{"compound": "triclinic Hg(PF6)I", "space_group": "P1", "method": "r2SCAN+rVV10", "hole mass (at 15° from [110]) [m_e]": 2.2, "hole mass (at 10° from [1−10]) [m_e]": 4.2}
{"compound": "monoclinic C10H2Ag4O8", "space_group": "P21/c", "method": "r2SCAN+rVV10", "hole mass (along [101]) [m_e]": 1.2, "hole mass (along b) [m_e]": 3.9, "hole mass (at 12° from [10−1]) [m_e]": 5.8}
{"compound": "Cs4NaAg3F12", "space_group": "I4/mmm", "method": "r2SCAN", "hole mass (in the ab plane) [m_e]": 1.1}
{"compound": "orthorhombic RbGaGeSe3", "space_group": "Cmcm", "method": "r2SCAN+rVV10", "hole mass (along c) [m_e]": 0.16, "hole mass (along a) [m_e]": 0.47, "hole mass (along b) [m_e]": 1.1}